Relaxed structures from a DFT study of these cases:
- a bilayer of HfSSe (Se-Hf-S from the bottom) on HfSSe (S-Hf-Se from the bottom) in AbC AcB stacking; sites lettered from the bottom, anions in capitals
- a bilayer of HfSSe (Se-Hf-S from the bottom) on HfSSe (S-Hf-Se from the bottom) midway between AbC AcB and AbC BaC stacking; sites lettered from the bottom, anions in capitals
- a bilayer of HfSSe (Se-Hf-S from the bottom) on HfSSe (S-Hf-Se from the bottom) in AbC CbA stacking; sites lettered from the bottom, anions in capitals
- a bilayer of HfSSe (Se-Hf-S from the bottom) on HfSSe (S-Hf-Se from the bottom) sliding from AbC AcB to AbC BaC stacking; sites lettered from the bottom, anions in capitals
- a bilayer of HfSSe (Se-Hf-S from the bottom) on HfSSe (S-Hf-Se from the bottom) with its upper layer shifted 1/6 of the cell's long diagonal from AbC CbA stacking; sites lettered from the bottom, anions in capitals
- a bilayer of HfSSe (Se-Hf-S from the bottom) on HfSSe (S-Hf-Se from the bottom) with its upper layer shifted 5/12 of the cell's long diagonal from AbC CbA stacking; sites lettered from the bottom, anions in capitals

They can include metastable forms, forms that only their symmetry keeps from distorting, and reference structures, such as a clean host or a free molecule. Many lattices were held, and may come from another functional.

A free-standing sheet (2 Hf, 2 S and 2 Se atoms), relaxed in r2SCAN+rVV10:
6
Lattice="3.1928 -1.8434 0 3.1928 1.8434 0 0 0 24" pbc="T T F"
S 0 0 7.131
Hf 2.129 0 8.519
Se 4.257 0 10.125
Se 4.257 0 13.875
Hf 2.129 0 15.481
S 0 0 16.869

A free-standing sheet (2 Hf, 2 S and 2 Se atoms), relaxed in r2SCAN+rVV10 with the layers' lateral shift held:
6
Lattice="3.1928 -1.8434 0 3.1928 1.8434 0 0 0 24" pbc="T T F"
S 0.001 0 7.254
Hf 2.131 0 8.641
Se 4.253 0 10.248
Se 5.325 0 13.752
Hf 3.19 0 15.359
S 1.063 0 16.746

A free-standing sheet (2 Hf, 2 S and 2 Se atoms), relaxed in r2SCAN+rVV10:
6
Lattice="3.1928 -1.8434 0 3.1928 1.8434 0 0 0 24" pbc="T T F"
S 0 0 7.404
Hf 2.129 0 8.791
Se 4.257 0 10.398
Se 0 0 13.601
Hf 4.257 0 15.209
S 2.129 0 16.596

A free-standing sheet (2 Hf, 2 S and 2 Se atoms), relaxed in r2SCAN+rVV10 with the layers' lateral shift held:
6
Lattice="3.1928 -1.8434 0 3.1928 1.8434 0 0 0 24" pbc="T T F"
S -0.001 0 7.377
Hf 2.128 0 8.765
Se 4.259 0 10.372
Se 0.531 0 13.628
Hf 4.79 0 15.236
S 2.661 0 16.623

A free-standing sheet (2 Hf, 2 S and 2 Se atoms), relaxed in r2SCAN+rVV10 with the layers' lateral shift held:
6
Lattice="3.1928 -1.8434 0 3.1928 1.8434 0 0 0 24" pbc="T T F"
S 0 0 7.356
Hf 2.128 0 8.743
Se 4.257 0 10.351
Se 1.064 0 13.649
Hf 5.321 0 15.257
S 3.193 0 16.644

A free-standing sheet (2 Hf, 2 S and 2 Se atoms), relaxed in rev-vdW-DF2:
6
Lattice="3.1824 -1.8374 0 3.1824 1.8374 0 0 0 24" pbc="T T F"
S 0 0 7.144
Hf 2.122 0 8.545
Se 4.243 0 10.177
Se 4.243 0 13.823
Hf 2.122 0 15.455
S 0 0 16.856

A free-standing sheet (2 Hf, 2 S and 2 Se atoms), relaxed in rev-vdW-DF2 with the layers' lateral shift held:
6
Lattice="3.1824 -1.8374 0 3.1824 1.8374 0 0 0 24" pbc="T T F"
S 0.001 0 7.257
Hf 2.125 0 8.658
Se 4.239 0 10.291
Se 5.308 0 13.709
Hf 3.179 0 15.343
S 1.06 0 16.743

A free-standing sheet (2 Hf, 2 S and 2 Se atoms), relaxed in rev-vdW-DF2:
6
Lattice="3.1824 -1.8374 0 3.1824 1.8374 0 0 0 24" pbc="T T F"
S 0 0 7.407
Hf 2.122 0 8.807
Se 4.243 0 10.442
Se 0 0 13.558
Hf 4.243 0 15.193
S 2.122 0 16.593

A free-standing sheet (2 Hf, 2 S and 2 Se atoms), relaxed in rev-vdW-DF2 with the layers' lateral shift held:
6
Lattice="3.1824 -1.8374 0 3.1824 1.8374 0 0 0 24" pbc="T T F"
S 0 0 7.384
Hf 2.121 0 8.784
Se 4.245 0 10.418
Se 0.529 0 13.582
Hf 4.775 0 15.216
S 2.652 0 16.616

A free-standing sheet (2 Hf, 2 S and 2 Se atoms), relaxed in rev-vdW-DF2 with the layers' lateral shift held:
6
Lattice="3.1824 -1.8374 0 3.1824 1.8374 0 0 0 24" pbc="T T F"
S 0 0 7.362
Hf 2.122 0 8.763
Se 4.243 0 10.397
Se 1.061 0 13.603
Hf 5.304 0 15.237
S 3.183 0 16.638

A free-standing sheet (2 Hf, 2 S and 2 Se atoms), relaxed in optB86b-vdW:
6
Lattice="3.1779 -1.8347 0 3.1779 1.8347 0 0 0 24" pbc="T T F"
S 0 0 7.139
Hf 2.119 0 8.542
Se 4.237 0 10.176
Se 4.237 0 13.824
Hf 2.119 0 15.458
S 0 0 16.861

A free-standing sheet (2 Hf, 2 S and 2 Se atoms), relaxed in optB86b-vdW with the layers' lateral shift held:
6
Lattice="3.1779 -1.8347 0 3.1779 1.8347 0 0 0 24" pbc="T T F"
S 0.001 0 7.251
Hf 2.122 0 8.654
Se 4.233 0 10.289
Se 5.301 0 13.711
Hf 3.174 0 15.346
S 1.058 0 16.749

A free-standing sheet (2 Hf, 2 S and 2 Se atoms), relaxed in optB86b-vdW:
6
Lattice="3.1779 -1.8347 0 3.1779 1.8347 0 0 0 24" pbc="T T F"
S 0 0 7.4
Hf 2.119 0 8.803
Se 4.237 0 10.439
Se 0 0 13.561
Hf 4.237 0 15.198
S 2.119 0 16.6

A free-standing sheet (2 Hf, 2 S and 2 Se atoms), relaxed in optB86b-vdW with the layers' lateral shift held:
6
Lattice="3.1779 -1.8347 0 3.1779 1.8347 0 0 0 24" pbc="T T F"
S -0.001 0 7.376
Hf 2.118 0 8.779
Se 4.239 0 10.415
Se 0.528 0 13.585
Hf 4.768 0 15.221
S 2.649 0 16.624

A free-standing sheet (2 Hf, 2 S and 2 Se atoms), relaxed in optB86b-vdW with the layers' lateral shift held:
6
Lattice="3.1779 -1.8347 0 3.1779 1.8347 0 0 0 24" pbc="T T F"
S 0 0 7.355
Hf 2.119 0 8.758
Se 4.237 0 10.394
Se 1.059 0 13.606
Hf 5.296 0 15.242
S 3.178 0 16.645

A free-standing sheet (2 Hf, 2 S and 2 Se atoms), relaxed in LDA:
6
Lattice="3.1337 -1.8092 0 3.1337 1.8092 0 0 0 24" pbc="T T F"
S 0 0 7.224
Hf 2.089 0 8.613
Se 4.178 0 10.231
Se 4.178 0 13.769
Hf 2.089 0 15.387
S 0 0 16.776

A free-standing sheet (2 Hf, 2 S and 2 Se atoms), relaxed in LDA with the layers' lateral shift held:
6
Lattice="3.1337 -1.8092 0 3.1337 1.8092 0 0 0 24" pbc="T T F"
S 0 0 7.341
Hf 2.092 0 8.73
Se 4.175 0 10.349
Se 5.225 0 13.651
Hf 3.131 0 15.27
S 1.044 0 16.659

A free-standing sheet (2 Hf, 2 S and 2 Se atoms), relaxed in LDA:
6
Lattice="3.1337 -1.8092 0 3.1337 1.8092 0 0 0 24" pbc="T T F"
S 0 0 7.503
Hf 2.089 0 8.892
Se 4.178 0 10.513
Se 0 0 13.487
Hf 4.178 0 15.11
S 2.089 0 16.496

A free-standing sheet (2 Hf, 2 S and 2 Se atoms), relaxed in LDA with the layers' lateral shift held:
6
Lattice="3.1337 -1.8092 0 3.1337 1.8092 0 0 0 24" pbc="T T F"
S 0 0 7.478
Hf 2.088 0 8.866
Se 4.179 0 10.487
Se 0.521 0 13.513
Hf 4.701 0 15.134
S 2.612 0 16.522

A free-standing sheet (2 Hf, 2 S and 2 Se atoms), relaxed in LDA with the layers' lateral shift held:
6
Lattice="3.1337 -1.8092 0 3.1337 1.8092 0 0 0 24" pbc="T T F"
S 0 0 7.457
Hf 2.089 0 8.845
Se 4.178 0 10.466
Se 1.045 0 13.534
Hf 5.223 0 15.155
S 3.134 0 16.543

A free-standing sheet (2 Hf, 2 S and 2 Se atoms), relaxed in r2SCAN+rVV10 with the layers' lateral shift held:
6
Lattice="3.1928 -1.8434 0 3.1928 1.8434 0 0 0 24" pbc="T T F"
S 3.193 1.842 7.318
Hf 2.128 -0.002 8.705
Se 4.257 0.003 10.312
Se 1.064 0.457 13.688
Hf 5.321 0.463 15.295
S 3.193 0.463 16.682
